* gas-phase reaction Ti(NHMe)(NMe2)3 → Ti(NMe2)3 + NHMe: a collision-limit estimate on PBE0-D3(BJ) (remark: not checked against measurements) log10 of an upper bound on the high-pressure rate constant in s⁻¹ (200 °C) -18.2, log10 of an upper bound on the high-pressure rate constant in s⁻¹ (300 °C) -11.7, log10 of an upper bound on the high-pressure rate constant in s⁻¹ (400 °C) -7.2